Q: What does TASK give for interstitial H near the interface of SiO₂ on the polar faces of 4H-SiC (1.2 Å into the amorphous SiO2 from interface 1, the Si face, (0001), of 4H-SiC against SiO2, bonded to 1 C at charge +2, bonded to 1 Si at charge -1) (remark: one site in one model; includes a wider rearrangement of the stack; the same calculation in HSE06 missed its lab check)?
A: The thermodynamic transition level ε(0/-1) relative to the 4H-SiC valence band maximum is 2.35 eV.